Computed values

| Formula | System | Method | Remark | Average inverse phonon lifetime due to defects at 2 THz [ns⁻¹] | Average inverse phonon lifetime due to defects at 3 THz [ns⁻¹] | Average inverse phonon lifetime due to defects at 4 THz [ns⁻¹] | Average inverse phonon lifetime due to defects at 6 THz [ns⁻¹] | Average inverse phonon lifetime due to defects at 8 THz [ns⁻¹] | Average inverse phonon lifetime due to defects at 12 THz [ns⁻¹] |
|---|---|---|---|---|---|---|---|---|---|
| β-SiC | B_i, +1 charge state, 1 × 10²⁰ defects per cm³, excluding phonon scattering by free carriers | PBEsol (partly with r²SCAN force constants) + T-matrix and Boltzmann transport | the same calculation in r2SCAN missed its lab check on dopants that give free carriers; the defect's scattering is probably a little low; from a small supercell, whose images affect the defect strongly | 0.095 | 0.55 | 2.1 | 25 | 100 | 120 |